Simulation summary

Zn₅S₃Te₂ (C2, #5); Stillinger-Weber (force field); Debye temperature Θ_D from the average sound velocity 313.1 K
In₃Al (P6₃/mmc, #194); r²SCAN (remark: doubtful: the cell and its end members may not have kept one structure); alloy formation energy referenced to the P63/mmc phases of aluminum and indium 134.7 meV atom⁻¹
Sn₂InFe₃ (P6/mmm, #191); r²SCAN (remark: not the ground state; doubtful; without LO-TO splitting); top zone-centre optical mode 267 cm-1
Co4Si (I4/m); PBEsol+SOC; mean density of states in a window of roughly ±0.2 eV centred on E_F 1.323 states/eV per atom; maximum local spin moment 1.178 Bohr magnetons; maximum on-site orbital magnetic moment (absolute value) 0.058 Bohr magnetons
Sn₂KCsO₃ (C2, #5); MACE-MPA-0+D3(BJ) (machine-learned potential); compression modulus 20 GPa
AuPdBa₂P₂ (Amm2, #38); PBEsol; V/N 24.2 Å^3/atom
MgCdV2O7 (C2); HSE06; computed electronic band gap 4.24 eV
Fe₆BSiGe (P6̄, #174); PBEsol; E_f -0.32 eV/atom